| compound | symmetry | system | theory | Ba Bader charge q (ground state) [e] |
|---|---|---|---|---|
| monoclinic HfO<sub>2</sub> | P2<sub>1</sub>/c | Ba<sub>Hf</sub>–S<sub>O</sub>, charge -2, on the O site with 3 Hf at 2.04 to 2.14 Å, atom: Ba with 6 O at 2.37 to 2.67 Å and 1 S at 2.87 Å, part of the defect | r²SCAN | 1.53 |